We ran r2SCAN on LaIrCuZn intermetallic in R3m, rhombohedral and found that its average Bader volume of La is 22.7 Å³, its average Bader volume of Ir is 25.1 Å³, its average Bader volume of Cu is 16.6 Å³ and its average Bader volume of Zn is 15.0 Å³.
We ran r2SCAN on Sr3CoN3 in P63/m and found that its energy separation to the next valence band of the same spin is 0.01 eV.
When MnRbAs2O7 in P-1, triclinic is calculated with HSE06, the largest sphere-integrated Mn moment magnitude is 3.35 μB.
We ran r2SCAN+U on Co2Li6OF11 in P1, triclinic and found that its Js is 0.058 T.
We ran r2SCAN on ZnHoPO in R-3m, rhombohedral and found that its O 2p PDOS per atom integrated over occupied states is 4.9 and its centroid of the occupied O 2p PDOS (E_VBM = 0) is -4.60 eV.
We ran r2SCAN on In3Ga2Sn2 intermetallic in C2/m, monoclinic and found that its distance between nearest gallium atoms is 2.52 Å, its NN Ga–Sn separation is 2.85 Å, its NN In–Ga separation is 3.01 Å and its NN In–Sn separation is 3.16 Å.
When BiK2HCl6 in P1, triclinic is calculated with HSE06, the calculated VBM–CBM gap is 4.8 eV.
We ran r2SCAN on the hafnium rhodium silicide Hf2RhSi2 in P4/mbm, tetragonal and found that its PDOS(EF) of hafnium 5d orbitals per eV per atom of Hf is 0.63, its PDOS(EF) of rhodium 4d orbitals per eV per atom of Rh is 0.55 and its PDOS(EF) of silicon 3p orbitals per eV per atom of Si is 0.11.
When the copper indium chromium oxide Cu2InCrO4 in P-3m1, trigonal is calculated with r2SCAN+U, the valence-band hole effective mass within the ab plane is 2.2 mₑ and the mh* along c is 5.7 mₑ.
When the ruthenium iridium telluride RuIrTe4 in P2/m, monoclinic is calculated with r2SCAN, the Te 5p PDOS per atom integrated over occupied states is 4.0 and the band center ε_5p − EF of occupied Te states is -4.67 eV.
When Ba7PtAg4 intermetallic in Cm, monoclinic is calculated with r2SCAN, the density of states at the Fermi level is 0.67 per eV per atom.
We ran r2SCAN + spin-orbit coupling on C13H8N2OTe in C2 and found that its magnitude of the valence-band spin splitting is 0.00 meV and its conduction-band spin splitting is 0.00 meV.
We ran r2SCAN on the nickel ruthenium sulfide Ni2RuS4 in Imma, orthorhombic and found that its net spin moment is 0.1 μB/atom.
We ran r2SCAN on CoPd12Au3 in P4/mmm and found that its Js is 0.26 T and its degree of spin polarisation at the Fermi energy is -46 %.
When the francium lithium gadolinium iodide Fr2LiGdI6 in Fm-3m, cubic is calculated with r2SCAN+rVV10 shifted to the HSE06 gap, the E_onset (direct absorption, α = 10/μm) is 4.85 eV, the optical absorption coefficient for vertical transitions at a wavelength of 589 nm is 0.00 per μm and the ideal solar cell efficiency for a 0.5 μm thick absorber with direct absorption only is 0.1 %.
When the calcium aluminum germanide CaAl2Ge2 in P-3m1, trigonal is calculated with r2SCAN, the reflectivity for light of wavelength 450 nm is 52 %, the reflectivity for light of wavelength 550 nm is 47 %, the reflectivity for light of wavelength 633 nm is 44 % and the reflectivity for light of wavelength 650 nm is 44 %.
We ran r2SCAN on La8CoRuPt2 intermetallic in P2/m, monoclinic and found that its PDOS(EF) of lanthanum 5d orbitals per eV per atom of La is 0.84, its PDOS(EF) of lanthanum 4f orbitals per eV per atom of La is 0.078, its PDOS(EF) of cobalt 3d orbitals per eV per atom of Co is 0.21, its PDOS(EF) of ruthenium 4d orbitals per eV per atom of Ru is 0.13 and its PDOS(EF) of platinum 5d orbitals per eV per atom of Pt is 0.080.
When wolframite-type WMgO4 in P2/c, monoclinic is calculated with r2SCAN, the CBM effective mass is 2.80 mₑ.
When the potassium barium copper hydride KBaCuH4 in P21/m, monoclinic is calculated with r2SCAN, the hole effective mass along b is 0.99 mₑ, the hole effective mass along the a axis is 4.0 mₑ and the out-of-plane hole effective mass (⊥ ab) is 45 mₑ.
When YNi2CuGa4 intermetallic in R-3m, rhombohedral is calculated with r2SCAN, the reflectivity for light of wavelength 450 nm is 45 %, the reflectivity for light of wavelength 550 nm is 42 %, the reflectivity for light of wavelength 633 nm is 48 % and the reflectivity for light of wavelength 650 nm is 50 %.
We ran r2SCAN shifted to the HSE06 gap on the lithium actinium silver oxide LiAc4AgO8 in Cmmm, orthorhombic and found that its refractive index along the a axis at 589 nm is 2.38, its index of refraction along b at a wavelength of 589 nm is 2.10 and its refractive index at 589 nm for light polarized along c is 2.38.
When the rubidium niobium iodide Rb2NbI6 in C2/m, monoclinic is calculated with r2SCAN+rVV10, the Rb 4p PDOS per atom integrated over occupied states is 6.0, the centroid of the occupied Rb 4p PDOS (E_VBM = 0) is -11.05 eV, the Nb 4d PDOS per atom integrated over occupied states is 3.9, the centroid of the occupied Nb 4d PDOS (E_VBM = 0) is -2.93 eV, the I 5p PDOS per atom integrated over occupied states is 5.4 and the centroid of the occupied I 5p PDOS (E_VBM = 0) is -2.39 eV.
When MnCuZnGa intermetallic in Pmmm, orthorhombic is calculated with r2SCAN, the interband imaginary permittivity ε″ at 0.5 eV is 18, the interband imaginary permittivity ε″ at 0.75 eV is 23, the interband imaginary permittivity ε″ at 1 eV is 38, the interband imaginary permittivity ε″ at 1.25 eV is 51, the interband imaginary permittivity ε″ at 1.5 eV is 38 and the interband imaginary permittivity ε″ at 2 eV is 25.
We ran r2SCAN on BaMg2 in Fd-3m and found that its bulk modulus is 23 GPa.
When V2WMo intermetallic in F-43m, cubic is calculated with r2SCAN, the average Bader volume of V is 11.0 Å³, the average Bader volume of W is 19.0 Å³ and the average Bader volume of Mo is 16.9 Å³.
We ran r2SCAN shifted to the HSE06 gap on the potassium thorium oxide K2ThO3 in C2/m, monoclinic and found that its static index of refraction (electronic only) is 1.78, its electronic dielectric constant is 3.16, its n at 589 nm is 1.80, its long-wavelength birefringence is 0.054, its Δn(589 nm) is 0.058 and its Abbe's number is 42.
When Co2Pt3Zn intermetallic in P4/mmm, tetragonal is calculated with r2SCAN, the average Bader volume of Co is 10.0 Å³, the average Bader volume of Pt is 17.2 Å³ and the average Bader volume of Zn is 10.1 Å³.
When LaCu6Zn6 intermetallic in Immm, orthorhombic is calculated with r2SCAN, the volume per atom is 14 Å³/atom.
When the calcium manganese iodide CaMn5I12 in C2/m, monoclinic is calculated with r2SCAN+U+rVV10, the size of the spin moment per manganese atom with spin-orbit interaction included is 4.63 μB and the total ms (with SOC) is 5.00 μB per formula unit.
We ran r2SCAN+rVV10 on C9H13NOS2 in P21/m, monoclinic and found that its electron density-of-states effective mass is 12 mₑ, its Nc at 300 K is 9.8e+20 cm^-3, its CB1–CB2 separation is 0.00 eV, its mh is 12 mₑ, its hole DOS mass mdh is 10 mₑ and its NV (300 K) is 8e+20 cm^-3.
We ran r2SCAN on Sr2LaPd9 intermetallic in P63/mmc, hexagonal and found that its maximum ρλ over the transport axes is 23.6 ×10⁻¹⁶ Ω m².
We ran HSE06 on the thallium uranium molybdenum oxide Tl2U3MoO12 in C2/m, monoclinic and found that its calculated minimum vertical gap between the valence and conduction bands is 1.33 eV.